Formula  Case  Theory  Remark  Result
adsorbed AlI on Al-terminated NiAl(100)  -  rev-vdW-DF2  this method missed its lab check  adsorbate binding energy (negative = attractive) -2.76 eV; formation energy with Al(s), HI(g) and H<sub>2</sub>(g) as reference states -2.26 eV
polar orthorhombic (Pca21) HfO2 with Y on 3.12% of the cation sites and V on 3.12% of the cation sites  stress-free, one quasi-random Hf30YVO64 cell, single domain, axis 1 the long one and 3 along the polarization as counted from fluorite  r2SCAN  not checked against measurements  stiffness coefficient C44 88 GPa; stiffness coefficient C55 75 GPa; stiffness coefficient C66 119 GPa
an As vacancy near the interface of Al2O3 on In-terminated InAs(001)  8.2 Å into the InAs from interface 2, the lower cation-terminated (001) face of InAs against Al2O3, at a site bonded to 4 In  HSE06  one site in one model; one charge is only metastable; this method missed its lab check; includes rebonding  defect level above the InAs VBM for a change of charge from 0 to -1 with atoms frozen in the initial-state geometry 0.97 eV; lattice relaxation energy following the vertical 0 → -1 transition 0.44 eV; defect level above the InAs VBM for a change of charge from -1 to 0 with atoms frozen in the initial-state geometry 0.10 eV; lattice relaxation energy following the vertical -1 → 0 transition 0.43 eV; ΔQ (0/-1) 15.5 amu^½ Å
amorphous InGaZnO<sub>4</sub> generated with a cooling rate of 270 K/ps  O vacancy (charge +1; the missing O was bonded to 1 In, 1 Ga and 2 Zn; nearest metals Ga at 1.6 Å, Zn at 2.1 Å, In at 2.3 Å, Zn at 2.7 Å and Ga at 3.4 Å)  HSE06  not checked against measurements; a learned potential made the glass; the structure isn't a minimum in HSE06  energy relative to the average of the two neighboring charge states (positive if this form is never stable) 1.19 eV